Calculated properties

| Crystal | Symmetry | Case | Method | Result |
|---|---|---|---|---|
| La3Y2ScTe6 | P-1 | I substituting for Te (next to 3 La, 1 Sc and 2 Y), 1 in 18 | DFT-LDA | density of states N(E) averaged over approximately E<sub>F</sub> ± 0.4 eV 0.653 states/eV per atom |
| CuTi<sub>2</sub>W | P4/mmm, no. 123 | neutral W monovacancy, 32-atom cell, from the pure elements | DFT (PBEsol) | defect formation energy 2.03 eV |